At the DD-r2SCAN level, Se incorporated on the O sublattice in bixbyite indium oxide (Ia-3, cubic) (net spin 1 μB at charge +1 and 0 μB at charge 0) (remark: one charge is never the lowest (negative U); such values missed their lab check) shows an Eem for electron capture at q = +1 (vertical, if radiative) of 0.36 eV and a Franck-Condon photoionization energy for electron release from charge 0 of 2.68 eV.
According to DD-r2SCAN, Ge on a lattice site neighboring Mg on a lattice site in cubic diamond (carbon) (net spin 1 μB at charge +1 and 0 μB at charge 0) (remark: it has rearranged away from the named sites; such values missed their lab check) has an Eem for electron capture at q = +1 (vertical, if radiative) of 4.74 eV, a Franck-Condon photoionization energy for electron release from charge 0 of 5.11 eV, a vertical emission energy for recombination of a valence band hole with the defect in charge state 0 of 0.48 eV and a vertical photoionization energy for hole emission from charge state +1 of 0.85 eV.
According to DD-r2SCAN, Cl incorporated on the C sublattice in 3C-silicon carbide (net spin 1 μB at charge +2 and 0 μB at charge +1) (remark: such values missed their lab check) has an Eem for electron capture at q = +2 (vertical, if radiative) of 0.48 eV, a Franck-Condon photoionization energy for electron release from charge +1 of 0.73 eV, a vertical emission energy for recombination of a valence band hole with the defect in charge state +1 of 1.87 eV and a vertical photoionization energy for hole emission from charge state +2 of 2.12 eV.
At the DD-r2SCAN level, Cd on Ga's site in β-Ga2O3 (C2/m) (on the Ga site with 6 O neighbours at a mean 2.00 Å, net spin 2 μB at charge +1 and 1 μB at charge 0) (remark: such values missed their lab check) shows an Eem for electron capture at q = +1 (vertical, if radiative) of 2.96 eV and a Franck-Condon photoionization energy for electron release from charge 0 of 5.17 eV.
At the DFT-r2SCAN level, C incorporated on the O sublattice in ferroelectric orthorhombic hafnium oxide (on the O site with 4 Hf neighbours at a mean 2.18 Å, net spin 0 μB at charge +2 and 1 μB at charge +1, in a metastable form at charge +2) (remark: such energies were too low in their lab check) shows an Eem for electron capture at q = +2 (vertical, if radiative) of 1.76 eV, a Franck-Condon photoionization energy for electron release from charge +1 of 4.33 eV, a vertical emission energy for recombination of a valence band hole with the defect in charge state +1 of 0.61 eV and a vertical photoionization energy for hole emission from charge state +2 of 3.18 eV.
At the HISS level, Sn on Ga's site next to interstitial H in wurtzite GaN (P63mc) (net spin 1 μB at charge +1 and 0 μB at charge 0, in a metastable form at charge +1) (remark: one charge is never the lowest (negative U); such values missed their lab check) shows an Eem for electron capture at q = +1 (vertical, if radiative) of 1.30 eV, a Franck-Condon photoionization energy for electron release from charge 0 of 3.51 eV, a vertical emission energy for recombination of a valence band hole with the defect in charge state 0 of 0.55 eV and a vertical photoionization energy for hole emission from charge state +1 of 2.76 eV.
According to DFT-HSE06, C incorporated on the La sublattice in A-type lanthanum oxide (net spin 1 μB at charge -2 and 2 μB at charge -3, in a metastable form at charge -3) (remark: it has rearranged away from the named sites; one charge is never the lowest (negative U); the same atoms are lower as another defect; the host also self-traps holes; such energies were too low in their lab check) has a vertical emission energy for recombination of a valence band hole with the defect in charge state -3 of 3.91 eV.
At the DD-r2SCAN level, Pd incorporated on the Al sublattice in AlN (aluminum nitride) (net spin 2 μB at charge +1 and 3 μB at charge 0) (remark: such values missed their lab check) shows an Eem for electron capture at q = +1 (vertical, if radiative) of 4.47 eV, a Franck-Condon photoionization energy for electron release from charge 0 of 5.82 eV, a vertical emission energy for recombination of a valence band hole with the defect in charge state 0 of 0.83 eV and a vertical photoionization energy for hole emission from charge state +1 of 2.18 eV.
According to HISS, Ta in an interstitial position in alpha-alumina (net spin 2 μB at charge +1 and 1 μB at charge 0) (remark: such values missed their lab check) has an Eem for electron capture at q = +1 (vertical, if radiative) of 0.27 eV, a Franck-Condon photoionization energy for electron release from charge 0 of 3.45 eV, a vertical emission energy for recombination of a valence band hole with the defect in charge state 0 of 5.99 eV and a vertical photoionization energy for hole emission from charge state +1 of 9.18 eV.
At the DFT-HSE06 level, N incorporated on the O sublattice neighboring Sn incorporated on the In sublattice in InGaZnO4 (IGZO) (P2/m, monoclinic) (with its cations ordered, on the In site with 6 O neighbours at a mean 2.19 Å and the O site with 3 In + 1 Zn neighbours at a mean 2.12 Å, net spin 2 μB at charge +2 and 1 μB at charge +1, in a metastable form at charge +1) (remark: one charge is never the lowest (negative U); the pair isn't bound at some charges; such energies were too low in their lab check) shows an Eem for electron capture at q = +2 (vertical, if radiative) of 1.61 eV and a vertical photoionization energy for hole emission from charge state +2 of 1.41 eV.
According to DD-r2SCAN, Se on a lattice site neighboring Te on a lattice site in Si (silicon) (net spin 1 μB at charge +1 and 0 μB at charge 0) (remark: depends on the cell's size; such values missed their lab check) has an Eem for electron capture at q = +1 (vertical, if radiative) of 0.13 eV, a Franck-Condon photoionization energy for electron release from charge 0 of 0.16 eV, a vertical emission energy for recombination of a valence band hole with the defect in charge state 0 of 0.99 eV and a vertical photoionization energy for hole emission from charge state +1 of 1.02 eV.
According to DFT-r2SCAN, Mg on Hf's site next to a vacancy of O in HfZrO4 (Pc) (on the O site with 2 Hf + 1 Zr neighbours at a mean 2.11 Å, net spin 1 μB at charge +1 and 0 μB at charge 0) (remark: one charge is never the lowest (negative U); such energies were too low in their lab check) has an Eem for electron capture at q = +1 (vertical, if radiative) of 3.25 eV.